Calculated properties

Calculations on intermetallic YScAl<sub>4</sub> [#216] with N12 yield an average volume per atom of 18.8 A^3/atom.
With r²SCAN, we obtain for Rb<sub>2</sub>TiF<sub>4</sub>Cl<sub>2</sub> [#12] an average volume per atom of 21.2 A^3/atom.
With HSE, we obtain for Ca2CuN2 [I4/mmm] (remark: doubtful: it includes the strain energy of another functional's geometry) a heat of formation of -0.42 eV atom⁻¹.
Calculations on BaSr<sub>3</sub>Cl<sub>4</sub>Br<sub>4</sub> [#107] with GGA-PBEsol yield a one-third of the trace of the high-frequency dielectric tensor of 3.241, a zero-frequency electronic refractive index (directional average) of 1.800 and a Δn (n<sub>e</sub> − n<sub>o</sub>) of -0.011.
With r2SCAN+SOC, we obtain for intermetallic W<sub>5</sub>Mo [#123] an average volume per atom of 15.9 A^3/atom.
Calculations on silver manganese indium sulfide (AgMnInS<sub>3</sub>) [#1] with HSE yield a m<sub>e</sub>* of 0.23 m0.
Calculations on HfTiLi2 [P4mm] (on the lattice of HfTiAg2) with PBEsol+DMFT yield a max. long-lived d moment (PM state) of 0.278 μ_B, a max. instantaneous d moment of 1.732 μ_B and a quasiparticle mass enhancement factor m*/m<sub>b</sub> of 1.153.
With GGA-PBEsol, we obtain for intermetallic Cs<sub>2</sub>SrMgBi<sub>2</sub> [#115] a lowest optical phonon frequency at Γ (imaginary shown as negative) of 39.42 cm-1.
Calculations on lithium silver gold sulfide (Li<sub>4</sub>Ag<sub>3</sub>AuS<sub>4</sub>) [#12] with r²SCAN yield a density of 4.911 g/cm^3, a ⟨d<sub>NN</sub>⟩ of 2.394 Å, a lattice constant a of 13.23 Å, a b of 6.416 Å, a c of 5.963 Å and an angle between the a and c axes of the conventional cell of 115.3 °.
With r2SCAN+rVV10, we obtain for Sn<sub>5</sub>S<sub>4</sub>Te [#166] an average volume per atom of 25.5 A^3/atom.
Calculations on Ba<sub>2</sub>Pt<sub>2</sub>SnSbGe<sub>4</sub> [#38] with r²SCAN yield a Sb–neighbour distance averaged over the 5 closest atoms of 2.842 Å.
With SevenNet-l3i5 (machine-learned potential), we obtain for intermetallic Y<sub>3</sub>Co<sub>2</sub>Ga [#123] ((001) biaxial strain, ε = -0.75%) (remark: without LO-TO splitting) a highest-frequency Γ mode without LO–TO splitting of 190 cm-1.
Calculations on Sr<sub>3</sub>BeN<sub>2</sub>O [#123] with DD-r2SCANH yield a computed lowest direct bandgap of 2.724 eV.
With HSE, we obtain for titanium molybdenum germanide (TiMoGe) [#25] (remark: doubtful: it includes the strain energy of another functional's geometry) a heat of formation of -0.46 eV atom⁻¹.
Calculations on Al<sub>2</sub>AsSb [#25] with GGA-PBEsol yield an average volume per atom of 26.0 A^3/atom.
Calculations on Gd3ScO [Pm-3m] (-1.2% biaxial strain in the (001) plane) with rMS-RPBEl (remark: not the ground state) yield a total magnetic moment per atom of 4.44 μ_B/atom.
Calculations on Mg2HfZrPt4 [P4/mmm] with HSE yield a density of states within about 0.2 eV of the Fermi energy of 0.397 states/eV per atom.
With DFT-LDA, we obtain for calcium germanide (CaGe) [#63] ((001) biaxial strain, ε = +3%) (remark: without LO-TO splitting) a highest-frequency Γ mode without LO–TO splitting of 214 cm-1.
Calculations on In2GaSe3 [C2/m] with DFT-LDA yield a heat of formation of -0.48 eV atom⁻¹.
In experiments on unstrained MnNi3 (ordered fcc, Pm-3m), the band gap is 0 eV (metallic, no gap). Calculations on Cu3Au-type MnNi<sub>3</sub> (+1% strain applied along the [001] axis) with r²SCAN yield a computed band gap E<sub>g</sub> of 0.00 eV.
With PBEsol+D3, we obtain for cesium potassium lead fluoride (CsKPbF<sub>6</sub>) [#156] ((0001) biaxial strain, ε = -2%) an average volume per atom of 17.4 A^3/atom.
Calculations on Cu2Ga3 [P-3m1] with HSE yield a lowest optical phonon frequency at Γ (imaginary shown as negative) of 83.54 cm-1.
Calculations on MgZn3Se3Te [R3m] with PET-MAD-S 1.6 (machine-learned potential) yield an elastic stiffness coefficient c<sub>44</sub> of 20.33 GPa, a VRH Poisson's ratio of 0.300, a longitudinal sound velocity v<sub>l</sub> (polycrystalline) of 4.193 km/s, a shear sound speed (polycrystalline) of 2.241 km/s and a Debye temperature Θ<sub>D</sub> from the average sound velocity of 254.6 K.
Calculations on intermetallic MoAu<sub>2</sub>Cu [#123] with mBEEF (remark: doubtful) yield a Fermi velocity averaged over the Fermi surface of 4.550 10⁵ m/s.